Si (silicon), manganese-gold pair (Mn_i–Au_Si), net spin 3 μB at charge +1 and 4 μB at charge 0 / r²SCAN (remark: may be a broken-symmetry spin state; such energies were too low in their lab check) / vertical emission energy for radiative electron capture at charge state +1 0.40 eV / vertical photoionization energy for electron emission from charge state 0 0.53 eV / vertical luminescence energy for valence-band hole capture, initial defect charge 0 0.24 eV / vertical photoionisation energy for hole release from charge state +1 0.37 eV
HfO2 (hafnium oxide) in Pca21, strontium replacing hafnium, net spin 2 μB at charge +2 and 1 μB at charge +1, in a metastable form at charge +1 / r²SCAN (remark: the same atoms are lower as another defect; one charge would lose its carrier to a band; such energies were too low in their lab check) / vertical emission energy for radiative electron capture at charge state +2 3.96 eV / vertical photoionisation energy for hole release from charge state +2 0.98 eV
bixbyite indium oxide in Ia-3, nitrogen replacing oxygen, net spin 0 μB at charge +5 and 1 μB at charge +4 / r²SCAN (remark: it has rearranged away from the named sites; an unsure charge correction; one charge would lose its carrier to a band; the same atoms are lower as another defect; such energies were too low in their lab check) / vertical emission energy for radiative electron capture at charge state +5 1.06 eV
4H-silicon carbide, vacancy-nitrogen pair (V_C–N_C), on the hexagonal site of C and the quasi-cubic site of C, net spin 1 μB at charge +2 and 0 μB at charge +1 / HSE (remark: the pair isn't bound at some charges; such energies were too low in their lab check) / vertical emission energy for radiative electron capture at charge state +2 1.10 eV / vertical photoionization energy for electron emission from charge state +1 2.60 eV / vertical luminescence energy for valence-band hole capture, initial defect charge +1 0.55 eV / vertical photoionisation energy for hole release from charge state +2 2.04 eV
alpha-Al2O3 in R-3c, Hf on Al's site next to interstitial H, net spin 0 μB at charge 0 and 1 μB at charge -1 / HISS (remark: such values missed their lab check) / vertical emission energy for radiative electron capture at charge state 0 0.08 eV / vertical photoionization energy for electron emission from charge state -1 2.39 eV / vertical luminescence energy for valence-band hole capture, initial defect charge -1 7.05 eV / vertical photoionisation energy for hole release from charge state 0 9.36 eV